Crystal  Symmetry  System  Method  Remark  Result
Ba2PdPH  P21/m  (100) surface, 13.0 Å film  PET-OMAD-S (machine-learned potential)  -  surface energy per unit area 0.17 J m-2
Zn3Al2O6  #160  neutral zinc vacancy (VZn) (site 2 of 3), 44-atom cell  r²SCAN+rVV10  -  cell spin magnetic moment 1.999 μB; maximum site-projected spin moment 0.445 μB
LaIrRhSnP  #129  (100) surface, 4.1 Å film  HSE12  doubtful: it includes the strain energy of another functional's geometry  surface energy per unit area 1.18 J m-2
TiSTe  #10  -  r²SCAN+rVV10  doubtful: it includes the strain energy of another functional's geometry  ΔH_f -1.19 eV/atom
Ga7P4AsSb2  #8  neutral gallium vacancy (VGa) (site 3 of 7), 28-atom cell, from the pure elements  r²SCAN+SOC  doubtful: it includes the strain energy of another functional's geometry  ΔE_f 3.26 eV
MgCdSSe  #31  (100) surface, 8.3 Å film  DFT (r2SCAN)  -  surface energy per unit area 0.45 J m-2
Ag2TlAsS4  #23  (010) surface, 13.6 Å film  SCAN+rVV10  doubtful: the cells may differ in a second way, such as a distortion that only some of them made, so their differences needn't come from the stated change  ionization potential 5.48 eV
AgCd2GaSe4  #8  (010) surface, 10.4 Å film  PBEsol+D3(BJ)  -  electron affinity (EA) 4.31 eV
ScMnF5  #15  neutral fluorine vacancy (VF) (site 1 of 3), 28-atom cell  DD-RSH-CAM  doubtful  calculated max. energy gap near E_F 4.342 eV
YOs3B2  #191  neutral yttrium vacancy (VY), 36-atom cell, from the pure elements  BEEF-vdW  doubtful: it includes the strain energy of another functional's geometry  ΔE_f 4.34 eV
MgYAuAg  #216  (110) surface, 4.9 Å film  DFT (PBEsol)  -  surface energy per unit area 1.07 J m-2
Rb4AuI2Cl  P2/m  F substituting for Cl, 1 in 4  hybrid DFT (HSE06)  -  substitution energy -0.73 eV
La2PbSnO6  #146  nitrogen substituting for oxygen (NO) (3-fold site), 1 in 24  SevenNet-l3i5+D3(BJ) (machine-learned potential)  -  substitution energy 4.07 eV
Hf3Rh2In3  #157  neutral indium vacancy (VIn), 48-atom cell  r²SCAN-L  -  mean density of states in a window of roughly ±0.4 eV centred on E_F 0.484 states/eV per atom
La3BiTe2  C2/m  -  DFT (PBEsol)  -  elastic-constant Debye temperature T_D 201.6 K
Hf3S2Se3Te  #8  neutral antisite tellurium on the selenium sublattice (TeSe) (site 1 of 3), 27-atom cell  HSE06+D3(BJ)  -  calculated max. energy gap near E_F 0.604 eV; calculated electronic gap between occupied and empty levels 0.604 eV
Ta4Pt4Si3Ge  Cm  -  SOGGA  -  ΔH_f -0.57 eV/atom
TiV3In2C2  P3m1  neutral In-on-Ti antisite, 32-atom cell  BEEF-vdW  -  mean density of states in a window of roughly ±0.4 eV centred on E_F 0.649 states/eV per atom
MgHgZn2S4  #121  copper substituting for mercury (CuHg), 1 in 4  DFT (PBEsol)  doubtful  cell spin magnetic moment 0.398 μB; maximum site-projected spin moment 0.149 μB
ScZrRuGa  P4mm  (110) surface, 4.6 Å film  DFT (r2SCAN)  -  E_vac − E_F 3.88 eV
Sn6GeSi9  Cm  neutral Si vacancy (site 7 of 9), 48-atom cell, from the pure elements  PET-OMat-S (machine-learned potential)  doubtful: a label or description may not fit the structure that was computed  ΔE_f -0.47 eV
Nb5Se4  I4/m  Au substituting for Nb (12-fold site), 1 in 15  PBEsol+DMFT  -  largest persistent d-electron local moment in the paramagnet 0.139 μB; largest unscreened (instantaneous) d-shell local moment 1.714 μB
Co5NiCu2  #25  neutral cobalt vacancy (VCo) (next to 8 Co and 4 Cu), 32-atom cell, from the pure elements  SevenNet-l3i5 (machine-learned potential)  -  ΔE_f 1.30 eV
MgZn3Ge2Si2O12  P1  -  rigid-ion Morse (force field)  -  average volume per atom 11.8 Å³/atom